Simulation summary

polar orthorhombic (Pca21) ZrO2 with Si on 6.25% of the cation sites, clamped to the polar phase's (111) plane at -1% biaxial strain, in its own lowest orientation, one quasi-random Zr30Si2O64 cell | r2SCAN+rVV10 | effective number of nearest neighbors of Si 4.9 | average bond length l_av of Si 1.735 Å | effective number of nearest neighbors of Zr 6.4 | average bond length l_av of Zr 2.126 Å | effective number of nearest neighbors of O 3.0 | average bond length l_av of O 2.079 Å